Ca2O8Si3 in C2/m, cell parameters taken from Ca2Ge3O8 by PBEsol => calculated band gap 3.70 eV
MgCu2SiS4 in I-42m by PET-OMat-S (machine-learned potential) => lowest optical phonon at the zone centre (negative if imaginary) 79.29 cm⁻¹
PtTe6V2 in C2/m by PBEsol+DMFT => largest lasting moment of a d shell in the paramagnet 0.918 μB, largest instantaneous moment of a d shell 2.094 μB, mass enhancement of the quasiparticles 1.806
Pb5S2Se2Te in C2/m by PET-OMAD-S (machine-learned potential) (remark: without LO-TO splitting) => highest zone-center phonon 185 cm⁻¹